DFT results

Calculations on the reaction Ru(EtCp)(dmpd)* → Ru(CH3C(CH)CHC(CH2)CH3)(EtCp)* + H* on Ru(0001) precovered with 7.5 CO per nm² (1.59 nm² cell, dmpd: 2,4-dimethylpentadienyl) with optB88-vdW//rev-vdW-DF2 (remark: the same calculation in rev-vdW-DF2 missed its lab check on clean surfaces' barriers; any barrier to entering the layer is left out) yield a transition-state energy relative to the gas-phase reactant of -1.18 eV.
Calculations on the reaction Rh(C2H4)2(Cp)* → Rh(C2H4)2* + (Cp)* on Rh(211) precovered with 7.3 CO per nm² (surface cell area 1.78 nm²) with r²SCAN+rVV10//rev-vdW-DF2 (remark: the same calculation in rev-vdW-DF2 missed its lab check on clean surfaces' barriers; only an estimate, as no saddle converged; the slab's lower magnetic state isn't used; the top lies below the separated reactants or products) yield a transition-state energy relative to the gas-phase reactant of -2.28 eV.